hexagonal Sr3Yb2As3 (P63/mcm, #193), (0001)-oriented surface
functional: r²SCAN
remark: on (0001), with the saddle 0.02 eV below the gas
barrier to splitting gaseous NH3 in r2SCAN: 0.00 eV

triclinic Sc4Ti4TeO16 (P-1, #2)
functional: r²SCAN
formation energy: -3.24 eV per atom

Sr2ThIr8PbGe6Si2 (P4/mmm)
functional: r²SCAN
shear modulus: 76 GPa
Young's modulus: 190 GPa

trigonal Na2TlPt3Ir3B7N7Te12 (P3, #143)
functional: r²SCAN+rVV10
volume: 20.8 Å³ per atom

Ta15SnGeC14 (P21/m)
functional: r²SCAN
net magnetic moment: 0.00 μB per atom

monoclinic Al4SbSiTe3 (C2/m, #12)
functional: r²SCAN+D4
density: 3.96 g/cm³
energy above competing phases: 47 meV/atom

PdGeS (Pca21)
functional: HSE06
theoretical least direct gap: 0.91 eV
theoretical band gap with spin-orbit coupling: 0.46 eV

tetragonal LaIr2Si2 (I4/mmm, #139), (105)-oriented surface
functional: GGA-PBEsol
surface energy: 1.77 J/m²